DFT results

low-k organosilicate glass (SiCOH) with a 1:1 CH3:Si ratio (Si22C22O33H66 supercell), reaction Si-O + H2S → Si-SH + H-O of one molecule with one Si-O bond, for one reaction site picked to give a low-energy product, where O joining 2 Si at 128° is displaced from Si bonded to 3 O and 1 C, breaking a 1.65 Å bond by r2SCAN+rVV10 (remark: this method missed its lab check on reaction energies; the glass is a bond-switching model) → reaction energy (from the free gas and the empty glass, negative if favourable) 0.05 eV
elementary step CH3CH2I* → CH2CH2I* + H* on C2H5-covered Ru(0001) with 4.9 preadsorbed C2H5 per nm², supercell area of 1.02 nm² by RPBE//rev-vdW-DF2 (remark: not checked against measurements; an adsorbed state may be short-lived; the layer has a lower arrangement that the search missed; the search may have missed a lower arrangement of the layer) → reaction energy (each species adsorbed separately) 1.08 eV
CaMgSi2O6 with an amorphous structure, reaction Si-O + NH3 → Si-NH2 + H-O of one molecule with one Si-O bond, at one typical 1.68 Å bond of the attacked SiO4 unit, leaving O shared by 2 Si and 1 Ca, its other bonds at 89° and 124° to this one by r2SCAN on r2SCAN+rVV10 geometries (remark: the same calculation in r2SCAN+rVV10 missed its lab check on reaction energies; a learned potential made the glass; other bonds change too; the search is unsure in glasses with a metal; includes a lasting rearrangement of the glass) → reaction energy (from the free gas and the empty glass, negative if favourable) 1.40 eV
elementary step Al(CH3)3I* → Al(CH3)3* + I* on the Al/Cu-terminated η2-CuAl(001) surface, with cell axes ordered b < c < a by optB88-vdW//rev-vdW-DF2 (remark: this method puts whole depositions too far uphill) → reaction energy (each species adsorbed separately) -0.38 eV
reaction Si2H6* → 2 SiH3* on Si-terminated PtSi(011) (axes b < a < c) precovered with 4.4 PF3 per nm², supercell area of 1.58 nm² by rev-vdW-DF2 (remark: not checked against measurements; the layer rearranges into a lower form than its reference; an adsorbed state may be short-lived; the search may have missed a lower arrangement of the layer) → reaction energy (each species adsorbed separately) -1.52 eV
dissociation of adsorbed cyclo[CH(SiI2)CHCHCHCH] into cyclo[CH(SiI)CHCHCHCH]* and I* on Si/Ti-terminated Ti5Si3(0001) by optB88-vdW//rev-vdW-DF2 (remark: not checked against measurements; the surface itself rearranges; the program warned about an electronic state) → reaction energy (each species adsorbed separately) -1.37 eV
clean (111) surface of bixbyite In2O3, ligand transfer O* + NbF5 → O-NbF4* + F*, which hands F to a top In atom (originally bonded to 5 O), 1.78 nm² supercell by r2SCAN+rVV10 (remark: not checked against measurements; a halogen has also taken the site of a surface O) → reaction energy (from the separated reactants to the product, at the best site found) -2.17 eV
amorphous Ga2O3, reaction Ga-O + H2S → Ga-SH + H-O of one molecule with one Ga-O bond, lowest found in a search over such bonds by rev-vdW-DF2 on r2SCAN+rVV10 geometries (remark: the same calculation in r2SCAN+rVV10 missed its lab check on reaction energies; a learned potential made the glass; the search is unsure in glasses with a metal; the attacked bond doesn't fully break) → reaction energy (from the free gas and the empty glass, negative if favourable) -0.84 eV
loss of one H atom from adsorbed CHCOH to the Al/Ru-terminated RuAl(110) surface, leaving CHCO* and H* by rev-vdW-DF2 (remark: not checked against measurements) → reaction energy (each species adsorbed separately) -0.39 eV
hydrogenated amorphous silicon (a-Si:H) containing 10% hydrogen (H12Si108 supercell), reaction Si-H + H2S → Si-SH + H2 of one molecule with one Si-H bond, at a single 1.5 Å bond chosen to give a low transition state, with the attacked Si bonded to 1 H and 3 Si and the departing H bonded to 1 Si by rev-vdW-DF2 on r2SCAN+rVV10 geometries (remark: the same calculation in r2SCAN+rVV10 missed its lab check on reaction energies; a learned potential made the glass; some cells of the glass have a lower form) → reaction energy (from the free gas and the empty glass, with the by-product removed to the gas, negative if favourable) -0.40 eV
dissociation CH3CH2OH* → CH2CH2OH* + H* on the Mo(110) surface precovered with 1.1 toluene molecules per nm², supercell area of 1.75 nm² by RPBE//rev-vdW-DF2 (remark: not checked against measurements) → reaction energy (each species adsorbed separately) -0.15 eV
MoF6* + SiCl3* → MoF5* + SiCl3F* on Mo/Si-terminated t-MoSi2(110) by rev-vdW-DF2 (remark: this method puts whole depositions too far uphill) → reaction energy (each species adsorbed separately) -2.19 eV
the reaction HBr* → Br* + H* on Al-terminated γ-TiAl(110) precovered with 7.3 Br per nm², 1.37 nm² cell by RPBE//rev-vdW-DF2 (remark: not checked against measurements; the surface itself rearranges; an adsorbed state may be short-lived; the layer has a lower arrangement that the search missed; may include a further rebuilding of the surface) → reaction energy (each species adsorbed separately) -1.76 eV
the reaction CH3OH* → CH2OH* + H* on Si-terminated ZrSi2(021) (axes c < a < b) by optB88-vdW//rev-vdW-DF2 (remark: not checked against measurements) → reaction energy (each species adsorbed separately) -0.64 eV
organosilicate glass (SiCOH) with CH2 as a quarter of its bridges (modelled as Si32C16O48H32), reaction Si-O + CH3OH → Si-OCH3 + H-O of one molecule with one Si-O bond, at one 1.62 Å bond picked as typical, with the attacked Si bonded to 3 O and 1 C, and the leaving O to 2 Si at an angle of 143° to the bond by r2SCAN on r2SCAN+rVV10 geometries (remark: the same calculation in r2SCAN+rVV10 missed its lab check on reaction energies; the glass is a bond-switching model; other bonds change too) → reaction energy (from the free gas and the empty glass, negative if favourable) 1.47 eV
the reaction SiHI2* → SiHI* + I* on Co/Si-terminated CoSi2(110) by RPBE//rev-vdW-DF2 (remark: not checked against measurements) → reaction energy (each species adsorbed separately) -0.13 eV
hydrogenated silicon-rich silicon nitride (SRN, a-SiN:H, H atomic fraction 13%) represented by Si52N56H16, reaction Si-Si + H2 → Si-H + H-Si of one molecule with one Si-Si bond, lowest located in a site search for this bond type by r2SCAN on r2SCAN+rVV10 geometries (remark: the same calculation in r2SCAN+rVV10 missed its lab check on reaction energies; the glass is a bond-switching model) → reaction energy (from the free gas and the empty glass, negative if favourable) -0.47 eV
bond scission of adsorbed CH2C(O)CHC(O)O that gives CHC(O)CHC(O)O* and H* on rhodium (100) by r2SCAN+rVV10//rev-vdW-DF2 (remark: not checked against measurements) → reaction energy (each species adsorbed separately) 0.27 eV
OSG (SiCOH) with one methyl group per three Si atoms (modeled as Si30C10O55H30), reaction Si-O + H2S → Si-SH + H-O of one molecule with one Si-O bond, for one reaction site picked to give a low-energy product, where O joining 2 Si at 151° is displaced from Si bonded to 3 O and 1 C, breaking a 1.63 Å bond by rev-vdW-DF2 on r2SCAN+rVV10 geometries (remark: the same calculation in r2SCAN+rVV10 missed its lab check on reaction energies; the glass is a bond-switching model) → reaction energy (from the free gas and the empty glass, negative if favourable) -0.05 eV
Si2N2O with an amorphous structure, reaction Si-N + H2S → Si-SH + H-N of one molecule with one Si-N bond, lowest located in a site search for this bond type by PBE0-D3(BJ) on r2SCAN+rVV10 geometries (remark: the same calculation in r2SCAN+rVV10 missed its lab check on reaction energies; a learned potential made the glass) → reaction energy (from the free gas and the empty glass, negative if favourable) -1.11 eV
threefold-coordinated (sp²) amorphous BN, reaction B-N + HBr → B-Br + H-N of one molecule with one B-N bond, for one representative 1.44 Å B–N bond, attacked B coordinated by 3 N, leaving N by 3 B, at 110° and 119° to the breaking bond by r2SCAN+rVV10 (remark: this method missed its lab check on reaction energies; the glass is a bond-switching model) → reaction energy (from the free gas and the empty glass, negative if favourable) 1.68 eV
a-InGaZnO4 (6.9 OH/nm²), reaction O-H* + ZrCl4 → O-ZrCl3* + HCl (first ligand exchange), cell area 1.16 nm² by RPBE//r2SCAN+rVV10 (remark: not checked against measurements; one patch of a glass that a learned potential made) → reaction energy (from the separated reactants to the separated products, at the best site found) -0.31 eV
surface reaction CCCC(CF2)O* → CCCC(CF)O* + F* over θ-CuAl2(101) (Al/Cu termination) by RPBE//rev-vdW-DF2 (remark: not checked against measurements; the surface itself rearranges) → reaction energy (each species adsorbed separately) -0.99 eV
elementary step N2O* → N2* + O* on CH2CHCH2-covered Ir(111) with 2.9 preadsorbed CH2CHCH2 per nm², supercell area of 1.03 nm² by optB88-vdW//rev-vdW-DF2 (remark: not checked against measurements) → reaction energy (each species adsorbed separately) -1.94 eV